aqueous-phase oxidation of SiF3-Ge(GeH3)3 (a model cluster for SiGe) with H2O2 at the Si-Ge bond, explicit solvation by 3 extra waters, 1 molar etchant, oxidation in more than one elementary step
functional: ωB97M-V/SMD//B3LYP-D4
remark: this method missed its lab check
electronic energy ΔE of the prereaction complex referenced to the free reactants: -26.5 kJ mol⁻¹
E_elec rel. to isolated reactants (TS1, Si-O formation/H transfer): -20.4 kJ mol⁻¹
electronic energy of the adduct intermediate relative to the separated reactants: -32.4 kJ mol⁻¹
SCF energy of TS2 relative to the separated reactants, Ge-O bond making, Si-Ge and O-O bond rupture with H transfer: 8.2 kJ mol⁻¹
electronic energy ΔE of the product complex referenced to the free reactants: -497.3 kJ mol⁻¹